K2LiNpS4 (space group P2/m) by r2SCAN -> m_e* (DOS) 7.5 m_e, N_c at 300 K 5.1e+20 per cm³, CB1–CB2 separation within the CBM spin channel 0.01 eV, valence-band hole effective mass 3.2 m_e, hole DOS mass m_dh 6.3 m_e, N_v at 300 K 4e+20 per cm³
LiTl₂TiBr₆ (space group #12) by r²SCAN+U+rVV10 -> m_e* (DOS) 4.8 m_e, N_c at 300 K 2.7e+20 per cm³, CB1–CB2 separation within the CBM spin channel 0.06 eV, valence-band hole effective mass 4.0 m_e, hole DOS mass m_dh 3.5 m_e, N_v at 300 K 1.6e+20 per cm³
Tl2CaNb2O7 (space group C2/m) by r²SCAN+rVV10 -> m_e* (DOS) 1.3 m_e, N_c at 300 K 3.7e+19 per cm³, E_CB2 − E_CB1 0.11 eV, valence-band hole effective mass 1.1 m_e, hole DOS mass m_dh 1.7 m_e, N_v at 300 K 5.6e+19 per cm³
C₉H₆BrNO (space group #14) by r²SCAN+rVV10 -> m_e* (DOS) 11 m_e, N_c at 300 K 9.2e+20 per cm³, E_CB2 − E_CB1 0.00 eV, valence-band hole effective mass 13 m_e, hole DOS mass m_dh 17 m_e, N_v at 300 K 1.7e+21 per cm³
Ba₂TiSe₄ (space group #62) by r²SCAN+rVV10 -> m_e* (DOS) 1.2 m_e, N_c at 300 K 3.5e+19 per cm³, E_CB2 − E_CB1 0.06 eV, valence-band hole effective mass 0.88 m_e, hole DOS mass m_dh 1.1 m_e, N_v at 300 K 3e+19 per cm³
Na₂PbTcF₈ (space group #10) by r2SCAN -> m_e* (DOS) 28 m_e, N_c at 300 K 3.8e+21 per cm³, CB1–CB2 separation within the CBM spin channel 0.13 eV, valence-band hole effective mass 6.0 m_e, hole DOS mass m_dh 8.7 m_e, N_v at 300 K 6.4e+20 per cm³
C₁₄H₁₁N₂O₁₁Tb (space group #2) by r²SCAN+rVV10 -> m_e* (DOS) 5.7 m_e, N_c at 300 K 3.4e+20 per cm³, E_CB2 − E_CB1 0.13 eV, valence-band hole effective mass 45 m_e, hole DOS mass m_dh 16 m_e, N_v at 300 K 1.5e+21 per cm³
PbGe(BO₃)₂ (space group #148) by r2SCAN -> m_e* (DOS) 0.61 m_e, N_c at 300 K 1.2e+19 per cm³, E_CB2 − E_CB1 1.03 eV, valence-band hole effective mass 1.9 m_e, hole DOS mass m_dh 7.7 m_e, N_v at 300 K 5.4e+20 per cm³